[HSE06+D3] In2GeSe (I-42d): theoretical band gap = 0.61 eV
[r2SCAN, for the best-conducting or the mean polarisation] Sb₃SiZr₂ (P4̄m2, no. 115) (remark: above a zero of ε1 at 0.82 eV that is too damped to count): energy of the lowest plasmon for the best-conducting or the mean polarisation = 17.11 eV
[a calculation of effective masses (r2SCAN on HSE06's structure, without spin-orbit coupling)] titanium orthosilicate (I4₁/amd, no. 141): holes' distance to the next band at their edge = 0.58 eV
[r2SCAN+rVV10] Ni₂Sn₂Sr (P4/nmm, no. 129): volume = 20.4 Å³/atom
[Meep, on r2SCAN] Co₃Ni₈ (C2/m, no. 12): contrast of the mask's dense lines = 95.6 %, mask's difference in best focus between two pitches = 7.3 nm
[r²SCAN] Mo₉Se₁₁ (P6₃/m, no. 176), (202̄1) surface plane: work function = 5.48 eV
[r²SCAN] CaBeTe2 (Fdd2): formation energy = -1.04 eV/atom
[r²SCAN] AlGaMgS₄ (Pnma, no. 62): magnetic moment = 0.00 μB/atom